Calculated properties

Sn<sub>2</sub>Ag<sub>3</sub>Ni<sub>3</sub> (No. 115) by DFT (PBE) => bulk modulus B 116 GPa
Ca4SeS3O12 (Pm) by MACE-MPA-0 (machine-learned potential) => bulk modulus B 62 GPa
lonsdaleite (C) (P63/mmc) by r2SCAN meta-GGA => bulk modulus B 451 GPa [experimental value: C (diamond, Fd-3m): bulk modulus = 435 GPa]
antiperovskite Sc3InN (Pm-3m) by r2SCAN meta-GGA => bulk modulus B 113 GPa
Cu<sub>3</sub>Ni<sub>2</sub> (No. 12) by EAM (force field) => bulk modulus B 130 GPa
BeSiP<sub>2</sub> (No. 160) by PET-OMAD-S (machine-learned potential) => bulk modulus B 90 GPa
Bi<sub>3</sub>TlK<sub>2</sub>S<sub>6</sub> (No. 12) by MACE-MPA-0 (machine-learned potential) => bulk modulus B 37 GPa
Al5GaP3As3 (Cm) by DFT (PBEsol) => bulk modulus B 79 GPa
Cd3ZnSeSTe2 (Cm) by r2SCAN meta-GGA => bulk modulus B 50 GPa
orthorhombic Mg3CdSSeTe2 (Pmm2, No. 25) by PET-MAD-S 1.6+D3(BJ) (machine-learned potential) => bulk modulus B 45 GPa
YGe2TaO8 (I-4m2) by MACE-MPA-0 (machine-learned potential) => bulk modulus B 186 GPa
Na6AsPS8 (P-4) by DFT (PBEsol) (remark: doubtful: the cell is unstable against strain in DFT) => bulk modulus B 26 GPa